Calculated properties

Compound & Space group & System & Functional & Remark & Result \\
\hline
amorphous HfO$_2$ with 6.7 OH/nm² & - & (cyclopentadienyl)tris(dimethylamido)hafnium adsorbed on a full inhibitor layer of methanesulfonic acid (bound by MeSO3H + OH* → CH3SO3* + H2O; 4.2 per nm²), 1.19 nm² surface unit cell & r2SCAN+rVV10 & one patch of a glass that a learned potential made & d(H_mol···O_inh), shortest 2.36 Å; z-position of the precursor Hf relative to the top heavy atom of the undisturbed layer 2.4 Å; net charge of the adsorbed molecule by Bader charge analysis 0.02 e \\
the gas-phase dissociative ionization e⁻ + In(hfac) → In + hfac⁺ (rearranged) + 2 e⁻ & - & hfac: hexafluoroacetylacetonato & PBE0-D3(BJ)//ωB97X-D3(BJ) & not checked against measurements & 0 K thermochemical threshold energy 14.24 eV \\
the reactant complex of the gas-phase oxidative addition Ru(C6H6) + HCl → RuH(C6H6)Cl & - & triplet & ωB97M-V//ωB97X-D3(BJ) (ωB97X-V for some structures) & not checked against measurements & relative enthalpy ΔH at 298 K (isolated reactants taken as zero) -43.1 kJ mol⁻¹ \\
amorphous In-Ga-Zn oxide (In:Ga:Zn = 3:1:2) & - & O atom (bonded to 3 In and 1 Zn; 2.50 Å from the defect) at interstitial H (charge +1; as a hydroxyl; nearest metals Zn at 2.5 Å, In at 2.5 Å, Zn at 2.7 Å, In at 2.8 Å and Ga at 3.5 Å) & r2SCAN meta-GGA & not checked against measurements; a learned potential made the glass; includes a lasting rearrangement of the glass; without the cell's charged background, about 0.2 eV higher per unit of positive charge; with the core hole its sign may differ & initial-state ΔBE(O 1s) vs. the O mean in the defect-free film -0.32 eV; O 1s BE shift (initial state only, same atom, defective minus pristine) 0.22 eV \\
HfCp2Me2 adsorbed on W(110), with half a layer of O in threefold hollows (2×1) & - & coverage 0.88 per nm², reacted: split into HfC11H13 (on O) and CH3 (on W), 1 Hf-C bond opened & rev-vdW-DF2 & not checked against measurements; other products may be lower & adsorption energy of the reacted state relative to the gas-phase molecule (negative if exothermic) -1.86 eV \\
AlN (aluminum nitride) & P6$_3$mc, #186 & ordered Y-for-Al substitution (1 per 4 Al sites), wurtzite, charge-neutral Al$_3$YN$_4$ supercell, space group P3m1, Y occupying entire (0001) planes, uniaxial tension along [0001], other stress components relaxed & r2SCAN meta-GGA & - & σ$_{true}$ at 1% tensile strain 2.75 GPa; σ$_{true}$ at 2.5% tensile strain 7.06 GPa; σ$_{true}$ at 5% tensile strain 14.3 GPa; σ$_{true}$ at 7.5% tensile strain 21.2 GPa; σ$_{true}$ at 10% tensile strain 26.8 GPa; σ$_{true}$ at 12.5% tensile strain 30.7 GPa \\
SiHF adsorbate on the silicon-terminated (112) face of tetragonal-phase MoSi$_2$ & - & - & RPBE//rev-vdW-DF2 & the same calculation in rev-vdW-DF2 missed its lab check & ΔE$_{form}$ with HF, SiH$_4$ and H$_2$ gases as the energy reference -1.17 eV \\
the gas-phase oxidative addition Ru(cymene) + H2O → RuH(cymene)(OH) & - & cymene: p-cymene & PBE0-D3(BJ)//ωB97X-D3(BJ) (ωB97X-V for some structures) & the same calculation in ωB97M-V missed its lab check on activation energies & enthalpy barrier at 298 K with respect to the free reactants on the triplet potential energy surface 27.2 kJ mol⁻¹ \\
monoclinic ZrO2 & P21/c & Nb on Zr's site, charge +1, atom: Zr with 7 O at 2.05 to 2.24 Å, 3.9 Å from the defect & r2SCAN meta-GGA & - & ground-state Bader charge of Zr 2.67 e; change in Zr Bader charge relative to the perfect crystal 0.01 e \\
a-Al$_2$SiO$_5$ & - & reaction Si-O + HF → Si-F + H-O of one molecule with one Si-O bond, at one 1.58 Å bond picked for a low transition state, with the attacked Si bonded to 4 O, and the leaving O to 1 Si and 1 Al at an angle of 142° to the bond, before the molecule comes & r2SCAN+rVV10 & a learned potential made the glass & atoms-in-molecules (AIM) charge on the Si undergoing attack 3.24 e; partial charge (Bader) on the leaving O -1.62 e \\
melt-quenched amorphous InGaZnO$_4$ (quench rate 270 K/ps) & - & Zn atom (neighbours O at 1.99, 2.00 and 2.17 Å; H at 1.73 Å; nearest metal Zn at 2.72 Å; 1.73 Å from the defect) at an O vacancy holding one H (charge -1; as H on metal; the missing O was bonded to 2 In and 2 Zn; nearest metals Zn at 1.8 Å, In at 2.1 Å, Zn at 2.1 Å, In at 2.4 Å and Ga at 3.3 Å) & r2SCAN ΔSCF & not checked against measurements; a learned potential made the glass; it may ionize in a larger cell; metals trap two of the electrons, and in HSE06 such forms are almost never as stable as charge +1; without the cell's charged background, about 0.2 eV higher per unit of positive charge & Zn 2p BE shift vs. mean Zn BE of the defect-free film 0.25 eV \\
the gas-phase protolysis Cu(Me-amd) + HI → CuI + HMe-amd & - & HMe-amd: N,N'-dimethylacetamidine, Me-amd: N,N'-dimethylacetamidinate & PBE0-D3(BJ)//ωB97X-D3(BJ) & the same calculation in ωB97M-V missed its lab check on transition metals' reaction enthalpies & Δ$_r$H(298 K) -122.9 kJ mol⁻¹ \\
single Ga impurity in organosilicate low-k glass (SiCOH) with one methyl group for each three Si & - & charge 0 e, most stable site in each amorphous cell, cell-averaged & HSE06 on r2SCAN geometries & not checked against measurements; the glass is a bond-switching model & solution energy relative to a free gallium atom -0.11 eV \\
methylated amorphous SiO$_2$ with 2.8 × 10¹⁴ Si-CH$_3$/cm² and 1.4 × 10¹⁴ OH/cm² (SiOCH model) & - & reaction Mo(CO)6 → Mo(CO)5* + CO, surface cell area 1.45 nm², p = 10 Pa & transition-state theory on ωB97M-V//r2SCAN+rVV10 & r2SCAN+rVV10 missed its lab check on sticking probabilities; one patch of a glass that a learned potential made; the slab may have a lower form & log10 of net reaction events per site per second at 150 °C, disregarding competing reactions -7.7; log10 of net reaction events per site per second at 250 °C, disregarding competing reactions -6.1; log10 of net reaction events per site per second at 350 °C, disregarding competing reactions -5.0; log10 of net reaction events per site per second at 450 °C, disregarding competing reactions -4.2 \\
Al-incorporated HfO$_2$/SiO$_2$ on Si(001) & - & O atom (bonded to 2 Si at 1.60 to 1.64 Å with an angle of 152°; 3.3 Å from the defect's centre; 1.0 Å into the amorphous SiO2 from the Si/SiO2 interface at the channel's upper face) at a Si dangling bond (backed by three Si) (charge 0; spin moment 1 μB; 0.7 Å into the Si from the Si/SiO2 interface at the channel's upper face) in a stack & PBEsol ΔSCF on HSE06 geometries & atoms' shifts narrowly missed their lab check; one small model of the interface & initial-state contribution to the O 1s core-level shift relative to the same atom without the defect -0.03 eV; final-state term of ΔE$_B$(O 1s) relative to the same atom in the defect-free model -0.02 eV \\
Mn substituting for Ru at the Σ5 (310)[001] symmetric tilt grain boundary in CsCl-type RuAl & - & one solute atom per 0.84 nm² & DFT (PBEsol) & not checked against measurements & solute segregation energy to the energetically preferred site from a substitutional site in bulk RuAl (negative if bound) -0.31 eV \\